DFT results

With ωB97M-V//ωB97X-D3(BJ), we obtain for gaseous ScCl2(SMe2) (name: dichloro(dimethyl sulfide)scandium) (remark: not checked against measurements) an adiabatic ionization energy of 6.08 eV.

With r2SCAN+rVV10, we obtain for the reaction HfCl4 → HfCl3* + Cl* (opening one of the surface's Si-O bonds) on Si-CH3-terminated amorphous SiO2 (4.1 groups per nm²) (1.45 nm² periodic slab model) (remark: not checked against measurements; may include the release of crowding strain; one patch of a glass that a learned potential made; the slab may have a lower form) a reaction energy (from the separated reactants to the adsorbed products) of -1.33 eV.

Calculations on CH3OH(ads) on Mo(111) with optB88-vdW//rev-vdW-DF2 (remark: the same calculation in rev-vdW-DF2 missed its lab check on binding energies) yield a harmonic free energy of adsorption at 10 Pa (200 °C) of 0.23 eV, a harmonic free energy of adsorption at 10 Pa (300 °C) of 0.46 eV and a harmonic free energy of adsorption at 10 Pa (400 °C) of 0.69 eV.

Calculations on gaseous AsF4⁺ (singlet, cation of: arsenic tetrafluoride) with ωB97X-D3(BJ) yield a Hirshfeld charge on the As atom of 1.04 e and a Hirshfeld charge on each F atom of -0.01 e.